Simulation summary

WCr2PtN (space group No. 123) | HSE03 | calculated bandgap energy: 0.00 eV
Zr3Pd2PtIn3 (space group No. 189), constrained to the Ti3Pd2PtIn3 lattice | HSE06 | calculated bandgap energy: 0.00 eV
Zr2N2Te (space group Immm) | LDA | calculated bandgap energy: 0.23 eV
ordered Sn0.8Ge0.2S0.8Se1.2 (space group No. 156), under uniaxial strain of +3.6% in the [0001] direction, other dimensions fixed | HSE06+D3 | calculated bandgap energy: 0.57 eV
MoSi2 (space group No. 181), constrained to the TaSi2 lattice | HSE06 | calculated bandgap energy: 0.57 eV
gamma-TeO2 (space group P212121), -2% uniaxial strain along [001] | DSH+SOC | calculated bandgap energy: 4.99 eV [experiment: unstrained TeO2 (P41212): optical gap = 3.5 eV]
PbH3Cl (space group No. 36), under 1 GPa | DD-RSH-CAM | calculated bandgap energy: 5.79 eV
V8Mo (space group No. 139) | PBEsol | calculated bandgap energy: 0.00 eV
LiBiO2 (space group No. 129) | HSE06+D3 | calculated bandgap energy: 1.72 eV
Hg8Ge (space group No. 139), constrained to the Au8Ge lattice | r2SCAN+rVV10+SOC | calculated bandgap energy: 0.00 eV
ordered Al0.625Ga0.375N (space group No. 21), under uniaxial strain of +1.5% in the [100] direction, other dimensions fixed | r2SCAN | calculated bandgap energy: 2.84 eV
CaPd4O8 (space group No. 166) | PBEsol+DMFT | calculated bandgap energy: 0.83 eV